Simulation summary

| crystal | symmetry | system | theory | remark | result |
|---|---|---|---|---|---|
| hydroxylated α-Al2O3(0001), with 15.3 bridging OH per nm² | - | surface O atom (bonded to 2 Al, and to Hf of the adsorbate; level with the adsorbate-free surface's top heavy atom; O-Al 1.83 to 1.91 Å, O-adsorbate Hf 1.92 Å) beside the adsorbed product of the step O-H* + O-HfCl3* → (O)2HfCl2* + HCl (earlier: HfCl4 binds at O-H and loses Cl as HCl), coverage 0.73 per nm² | r2SCAN on r2SCAN+rVV10 geometries | the product may have lower forms | ground-state Bader charge of O -1.43 e; Bader charge of O with the core hole (hole charge included) -0.84 e |
| a-HfO2 (6.7 OH/nm²) | - | surface O atom (bonded to 2 H and Hf; donating an H bond to O; 1.1 Å below the adsorbate-free surface's top heavy atom) beside intact adsorbed NbCl5, 0.84 nm⁻² coverage | r2SCAN on r2SCAN+rVV10 geometries | one small patch, and a learned potential made the glass; a bond of the surface opens | ground-state Bader charge of O -1.32 e; Bader charge of O with the core hole (hole charge included) -0.82 e |
| hydroxylated w-ZnO(0001) with a bridging OH coverage of 5.6 nm⁻² | - | surface O atom (bonded to H and 2 Zn; accepting an H bond from O; 0.1 Å above the adsorbate-free surface's top heavy atom) beside reacted iPrOH (split into C3H7O (on Zn) and H (on O)), 0.92 nm⁻² coverage | r2SCAN on r2SCAN+rVV10 geometries | the slab has an unscreened polarization field; other products may be lower | ground-state Bader charge of O -1.30 e; Bader charge of O with the core hole (hole charge included) -0.81 e |
| bare m-ZrO2(-111) surface | - | surface O atom (bonded to 3 Zr, and to W of the adsorbate; 0.3 Å below the adsorbate-free surface's top heavy atom) beside intact adsorbed WF6, 0.75 nm⁻² coverage | r2SCAN on r2SCAN+rVV10 geometries | at best metastable, as a reacted form is lower | ground-state Bader charge of O -1.18 e; Bader charge of O with the core hole (hole charge included) -0.76 e |
| cubic Sc2O3 | Ia-3 | vacancy of Sc next to interstitial H, charge 0, on the Sc site with 6 O at 2.08 to 2.16 Å, atom: O with 1 O at 1.51 Å and 3 Sc at 2.17 to 2.31 Å, 4.3 Å from the defect | r2SCAN | - | ground-state Bader charge of O -0.79 e; defect-induced change in the Bader charge on oxygen 0.59 e |
| hydroxylated anatase TiO2(001), with 4.7 terminal OH per nm² | - | surface O atom (bonded to H, and to C of the adsorbate; accepting an H bond from O, donating an H bond to O; 1.3 Å above the adsorbate-free surface's top heavy atom) beside reacted MeCHO (turned into C2H5O2 (with OH from the slab, on Ti)), coverage 0.78 per nm² | r2SCAN on r2SCAN+rVV10 geometries | the real surface's full reconstruction is left out; other products may be lower | ground-state Bader charge of O -1.20 e; Bader charge of O with the core hole (hole charge included) -0.92 e |
| bare (111)-oriented copper surface | - | O atom (bonded to C; O-C 1.17 Å; one of 6 alike) of intact adsorbed Co2(CO)8, 1.14 nm⁻² coverage | r2SCAN on r2SCAN+rVV10 geometries | at best metastable, as a reacted form is lower | ground-state Bader charge of O -1.13 e; Bader charge of O with the core hole (hole charge included) -0.75 e; gain in QTAIM electron population of the adsorbate due to the core hole (exaggerates the charge transfer) 0.96; range of initial-state O 1s core-level shifts among like atoms (max − min) 0.17 eV |
| bare (110)-oriented tantalum surface | - | O atom (in C5MoO5; bonded to C; one of 2 alike) of the adsorbed product of the step Mo(CO)6 → Mo(CO)5* + CO*, 0.81 nm⁻² coverage | r2SCAN on r2SCAN+rVV10 geometries | the product may have lower forms; a charge-transfer final state, so the main line may lie higher | Bader charge of O with the core hole (hole charge included) -0.72 e; gain in QTAIM electron population of the adsorbate due to the core hole (exaggerates the charge transfer) 0.87 |
| amorphous SiO2 with 4.1 OH per nm² | - | surface O atom (bonded to Si, and to P of the adsorbate; 0.6 Å below the adsorbate-free surface's top heavy atom; one of 2 alike) beside the adsorbed product of the step O-H* + O-POCl2* → (O)2POCl* + HCl (earlier: POCl3 binds at O-H and loses Cl as HCl), coverage 0.69 per nm² | r2SCAN on r2SCAN+rVV10 geometries | one small patch, and a learned potential made the glass; the surface is metastable, as it has a lower form; the product may have lower forms | ground-state Bader charge of O -1.57 e; Bader charge of O with the core hole (hole charge included) -0.89 e; range of initial-state O 1s core-level shifts among like atoms (max − min) 0.14 eV |
| cubic Y2O3 | - | Sc incorporated on the Y sublattice, charge 0, on the Y site with 6 O at 2.28 Å, atom: O with 1 Sc at 2.18 Å and 3 Y at 2.26 to 2.33 Å, 2.2 Å from the defect | r2SCAN | - | ground-state Bader charge of O -1.45 e; defect-induced change in the Bader charge on oxygen 0.02 e |
| Ti2AlN | P63/mmc | O migration by the interstitial mechanism, at the highest saddle for diffusion in three dimensions, O next to 6 Ti, host N displaced off the lattice sites | r2SCAN | - | partial charge on oxygen from Bader analysis -1.47 e; QTAIM atomic basin volume of O 9.7 Å³ |
| hydroxylated β-Ga2O3(010) surface with 5.8 terminal and 5.8 bridging OH groups per nm² | - | O atom (in HO2; bonded to O, and to Ga of the surface; accepting an H bond from O) of the adsorbed product of the step OH* + H2O2 → OOH* + H2O, 0.73 nm⁻² coverage | r2SCAN on r2SCAN+rVV10 geometries | the product may have lower forms; less sure, as electrons probably drifted into a level that the hole pulls down | Bader charge of O with the core hole (hole charge included) -0.32 e; gain in QTAIM electron population of the adsorbate due to the core hole (exaggerates the charge transfer) 0.36 |